WMo10 (space group C2/m), (100) surface, 14.3 Å film by r²SCAN -> mean distance to the closest neighbouring atom 2.670 Å, extent of the slab's atomic coordinates along the surface normal 13.63 Å, minimum distance between any two atoms 2.569 Å
monoclinic Hf₃N₆Sc₂Y (010) surface (space group C2/m), film thickness 14.4 Å by r²SCAN -> mean distance to the closest neighbouring atom 2.189 Å, extent of the slab's atomic coordinates along the surface normal 12.79 Å, minimum distance between any two atoms 2.100 Å
CsIBr2 (space group R-3m), (10-10) surface, 3.7 Å film by HSE06 (remark: doubtful: the cells may differ in a second way, such as a distortion that only some of them made, so their differences needn't come from the stated change) -> mean distance to the closest neighbouring atom 2.899 Å, minimum distance between any two atoms 2.642 Å
tetragonal AlB₂N₂P (100) surface (space group I4̄m2), film thickness 8.9 Å by r²SCAN -> mean distance to the closest neighbouring atom 1.695 Å, extent of the slab's atomic coordinates along the surface normal 7.788 Å, minimum distance between any two atoms 1.484 Å
Au₄BaSr, (100) thin film, approximately 7 Å in thickness, {11-20}-oriented in the parent hexagonal frame, silver in place of the outermost gold by PBEsol -> mean distance to the closest neighbouring atom 2.921 Å, z_max − z_min of the atomic positions 4.823 Å, minimum distance d_min from a substitution site to any atom in the rest of the slab 2.799 Å
TaNbAsP (space group Cm), (010) surface, 6.7 Å film by r²SCAN -> mean distance to the closest neighbouring atom 2.482 Å, extent of the slab's atomic coordinates along the surface normal 5.549 Å, minimum distance between any two atoms 2.387 Å
Ag₄Au₃, (001) thin film, about 12 Å thick, with mercury in place of the outermost silver by PBEsol -> mean distance to the closest neighbouring atom 2.756 Å, z_max − z_min of the atomic positions 11.34 Å, minimum distance d_min from a substitution site to any atom in the rest of the slab 2.916 Å
tetragonal Ge₂HoRu₂ (100) surface (space group I4/mmm), film thickness 4.2 Å by PBEsol -> mean distance to the closest neighbouring atom 2.541 Å, extent of the slab's atomic coordinates along the surface normal 2.915 Å, minimum distance between any two atoms 2.486 Å
Ni2B (space group Fm-3m), (110) surface, 8.5 Å film by r²SCAN -> mean distance to the closest neighbouring atom 2.045 Å, extent of the slab's atomic coordinates along the surface normal 6.723 Å, minimum distance between any two atoms 2.019 Å
BaNiO₅Yb₂, (100) thin film, about 7 Å thick, with cobalt in place of the outermost nickel by PBEsol -> mean distance to the closest neighbouring atom 2.105 Å, z_max − z_min of the atomic positions 6.176 Å, minimum distance d_min from a substitution site to any atom in the rest of the slab 1.919 Å
rhombohedral AcCsS₂ (112̄0) surface (space group R3̄m), film thickness 6.6 Å by HSE06 -> mean distance to the closest neighbouring atom 3.048 Å, extent of the slab's atomic coordinates along the surface normal 4.821 Å, minimum distance between any two atoms 2.831 Å
BaHfSe3 (space group Cmcm), (010) surface, 10.7 Å film by HSE06 -> mean distance to the closest neighbouring atom 2.715 Å, extent of the slab's atomic coordinates along the surface normal 8.313 Å, minimum distance between any two atoms 2.516 Å
trigonal BaGa₂Ge₂ (112̄0) surface (space group P3̄m1), film thickness 10.8 Å by r²SCAN -> mean distance to the closest neighbouring atom 2.675 Å, extent of the slab's atomic coordinates along the surface normal 8.954 Å, minimum distance between any two atoms 2.457 Å
tetragonal NbO₄W (110) surface (space group I4₁md), film thickness 7.3 Å by r²SCAN -> mean distance to the closest neighbouring atom 1.939 Å, extent of the slab's atomic coordinates along the surface normal 7.624 Å, minimum distance between any two atoms 1.865 Å
rhombohedral chromium(III) chloride (space group R3̄), atomically thin sheet, 1-layer by rev-vdW-DF2 -> mean distance to the closest neighbouring atom 2.342 Å, z_max − z_min of the atomic positions 2.669 Å, a-axis lattice constant 5.951 Å
ZrS2 (space group R-3m), sheet, 2 layers by HSE06+D3 -> mean distance to the closest neighbouring atom 2.558 Å, z_max − z_min of the atomic positions 9.064 Å, average interlayer spacing 6.188 Å
cubic AlGeNi (110) surface (space group F4̄3m), film thickness 7.9 Å by r²SCAN -> mean distance to the closest neighbouring atom 2.389 Å, extent of the slab's atomic coordinates along the surface normal 6.011 Å, minimum distance between any two atoms 2.359 Å
N₂SrTi, (100) thin film, about 10 Å thick, with hafnium in place of the outermost titanium by PBEsol -> mean distance to the closest neighbouring atom 2.074 Å, z_max − z_min of the atomic positions 8.014 Å, minimum distance d_min from a substitution site to any atom in the rest of the slab 1.946 Å
monoclinic CdRb₂S₄Zn₂ (010) surface (space group C2/m), film thickness 3.9 Å by HSE06 -> mean distance to the closest neighbouring atom 2.480 Å, extent of the slab's atomic coordinates along the surface normal 3.962 Å, minimum distance between any two atoms 2.237 Å
monoclinic AsGeSe (space group C2/m), atomically thin sheet, 1-layer by HSE06+D3 -> mean distance to the closest neighbouring atom 2.397 Å, z_max − z_min of the atomic positions 3.445 Å, a-axis lattice constant 3.839 Å, b-axis length 6.889 Å
IrGeSe, (001) film, about 14 Å thick (on the ordered crystal's own axes), with Te for the outermost Se by PBEsol -> mean distance to the closest neighbouring atom 2.418 Å, z_max − z_min of the atomic positions 13.40 Å, minimum distance d_min from a substitution site to any atom in the rest of the slab 2.587 Å
cubic Bi₂HgSn (110) surface (space group Fm3̄m), film thickness 10.8 Å by r²SCAN -> mean distance to the closest neighbouring atom 3.198 Å, extent of the slab's atomic coordinates along the surface normal 9.814 Å, minimum distance between any two atoms 3.103 Å
Al₃BaZn, (100) thin film, about 13 Å thick, with gallium in place of the outermost zinc by PBEsol -> mean distance to the closest neighbouring atom 2.807 Å, z_max − z_min of the atomic positions 11.56 Å, minimum distance d_min from a substitution site to any atom in the rest of the slab 2.614 Å
Hf₂S₄SeTa₂Te₃, atomically thin sheet by r²SCAN -> mean distance to the closest neighbouring atom 2.581 Å, z_max − z_min of the atomic positions 3.801 Å, a-axis lattice constant 7.247 Å, b-axis length 12.62 Å, mean bond length at the Se site for 3-fold coordination 2.619 Å, mean bond length at the Te site for 3-fold coordination 2.837 Å